{"formula": "α-cristobalite SiO2(101) surface with 4.9 single silanol groups per nm²", "case": "band of the bend of OH bonded to Si (one mode per cell) at the reacting site after the step O-HfCl3* + H2O → O-HfCl2(OH)* + HCl (earlier: HfCl4 binds at O-H and loses Cl as HCl), 1.6 nm² surface cell", "xc": "DFT (PBEsol)", "remark": "not checked against measurements; the product may have lower forms", "infrared intensity (per cell, field normal to the surface) [km/mol]": 86}
{"formula": "amorphous InGaZnO4 with a surface OH density of 6.9 nm⁻²", "case": "band of the bend of OH bonded to Ga (the higher in wavenumber of 2 such; one mode per cell) at the reacting site before the step O-H* + O-AlCl2* → (O)2AlCl* + HCl (earlier: AlCl3 monomer binds at O-H and loses Cl as HCl), 1.2 nm² surface cell", "xc": "r2SCAN+rVV10", "remark": "not checked against measurements; one small patch, and a learned potential made the glass; other bonds also changed, which the equation doesn't show", "infrared intensity (per cell, field normal to the surface) [km/mol]": 0.1}
{"formula": "β-Si3N4(0001) functionalized with NH2 at 6.0/nm² and NH at 6.0/nm²", "case": "band of the wag of CH2 bonded to C and N (mixed with the umbrella of CH3 bonded to C; one mode per cell) at the reacting site after the step N-Hf(NH2)(NEtMe)2* + NH3 → N-Hf(NH2)2(NEtMe)* + HNEtMe (earlier: Hf(NEtMe)4 binds at N-H and loses NEtMe as HNEtMe, then NH3 replaces the grafted group's NEtMe with NH2, releasing HNEtMe), 1.5 nm² surface cell", "xc": "r2SCAN+rVV10", "remark": "not checked against measurements; the product may have lower forms", "infrared intensity (per cell, field normal to the surface) [km/mol]": 0.9}